Simulation summary

orthorhombic FrCuO (Cmcm, no. 63) was studied in PET-MAD-S 1.6 (machine-learned potential), where its incompressibility equals 20 GPa.
Within DFT-r2SCAN, a vanadium dopant on a titanium site in rhombohedral Cr₂TiTa₂C₅ (R3m, no. 160) (site fraction 1/4) (remark: not the ground state) is found to have an electronic density of states near the Fermi level (within about 0.4 eV) of 0.320 states/eV per atom, a spin polarization around the Fermi energy of 27.79 % and a largest atomic spin magnetic moment of 2.275 μ_B.
A hafnium dopant on a scandium site (Hf_Sc) in tetragonal ScMnGe (I4/mmm, no. 139) (site fraction 1/10) was studied in DFT-r2SCAN, where its electronic density of states near the Fermi level (within about 0.4 eV) equals 0.712 states/eV per atom, its spin polarization around the Fermi energy equals -22.47 %, its net μ_spin per cell equals 38.01 μ_B and its largest atomic spin magnetic moment equals 3.885 μ_B.
MnB2SnO6 (R-3) was studied in DFT (LDA), where its largest atomic spin magnetic moment equals 4.810 μ_B.
A neutral carbon monovacancy (V_C) (site 4 of 4) in monoclinic Hf₅Ta₂C₇ (C2/m, no. 12) (supercell size: 42 atoms) was studied in GAM, where its electronic density of states near the Fermi level (within about 0.4 eV) equals 0.231 states/eV per atom.
Within DFT-PBEsol, a sulfur dopant on a nitrogen site (S_N) (site 8 of 8) in tetragonal ordered Sc₀.₆₂₅In₀.₃₇₅N (P4mm, no. 99) (doped with 3.12% sulfur) (remark: doubtful) is found to have a net μ_spin per cell of 0.105 μ_B and a largest atomic spin magnetic moment of 0.017 μ_B.
Within DFT-PBEsol, orthorhombic Sn₂Si₃C₄Ge (Imm2, no. 44) is found to have a formation energy from the elements of 0.35 eV per atom.
tetragonal Mg₃La₄Ge (P4/mmm, no. 123) was studied in DFT-PBEsol, where its atomic volume equals 28.7 Å³/atom.
Within r2SCAN+D4, orthorhombic CdZnSSe(100) surface (Pmn2₁, no. 31) (4.0 Å thick film) is found to have a conduction band minimum below the vacuum level of 3.40 eV.
Within DFT-r2SCAN, a neutral sulfur monovacancy (v_S) (next to 2 Mo and 1 V) in a sheet of VMoNbS₆ (supercell size: 27 atoms) is found to have an electron work function of 5.85 eV.
tetragonal Li₂HgSiSe₄(100) surface (I4̄2m, no. 121) (5.7 Å thick film) was studied in DFT-r2SCAN, where its ionization energy equals 5.55 eV.
monoclinic Sr₄BiBr₅(100) surface (C2/m, no. 12) (9.2 Å thick film) was studied in DFT-r2SCAN, where its calculated E_g^dir equals 1.796 eV.
orthorhombic Ta₂VRu₅(100) surface (Pbam, no. 55) (8.0 Å thick film) was studied in BEEF-vdW, where its calculated band gap equals 0.00 eV.
Within DFT-HSE06, tetragonal Co₂ZnAl₃(110) surface (P4/mmm, no. 123) (8.1 Å thick film) is found to have a magnetic moment per atom of 0.40 Bohr magnetons per atom.
Within DFT-PBEsol, P substituting for O (2-fold site) in NaCdVO4 (Cmcm) (1 in 16) is found to have a substitutional energy of 5.19 eV.
Within DFT-r2SCAN, monoclinic Au₃CuIn (P2₁/c, no. 14) (remark: doubtful: it includes the strain energy of another functional's geometry) is found to have a formation energy from the elements of -0.11 eV per atom.
rhombohedral Sb₄SiSe₂S₆ (R3m, no. 160) was studied in MS2, where its threshold energy for strong absorption (10 per micrometer) equals 1.882 eV, its power reflection coefficient at 589 nm equals 35.82 %, its index of refraction at 589 nm equals 3.904, its absorption index k at 589 nm equals 0.533, its index of refraction at 193 nm equals 1.235 and its absorption index k at 193 nm equals 1.840.
Within DFT (LDA), tetragonal Sc₂AlSi₂(100) surface (P4/mbm, no. 127) (19.6 Å thick film) (remark: doubtful: it includes the strain energy of another functional's geometry) is found to have a surface energy γ of 1.75 J/m².
A rubidium dopant on a barium site (Rb_Ba) in tetragonal Ba₂IrO₄ (I4/mmm, no. 139) (site fraction 1/10) was studied in DFT-PBEsol, where its substitutional energy equals 2.78 eV.
tetragonal Ba₂CuO₄(001) surface (I4/mmm, no. 139) (12.8 Å thick film) was studied in DFT-HSE06 (remark: doubtful), where its electron work function equals 3.54 eV.
HfTi11N16 (Pm) was studied in DFT-PBEsol (remark: doubtful: the cell and its end members may not have kept one structure), where its Hf₃N₄–Ti₃N₄ mixing energy (Pnma endmembers as reference) equals 6.372 meV per atom.
A tin dopant on a bismuth site (Sn_Bi) in monoclinic NiPtBi₂O₈ (P2/m, no. 10) (site fraction 1/4) was studied in TM (remark: doubtful: it includes the strain energy of another functional's geometry), where its substitutional energy equals -2.04 eV.
The (010) surface of Nb2CoSi2 (C2/m) (3.7 Å film) was studied in DFT-HSE06, where its calculated band gap equals 0.00 eV.
Within EAM (force field), rhombohedral AgCu₂Al₄ (R3̄m, no. 166) is found to have an incompressibility of 94 GPa.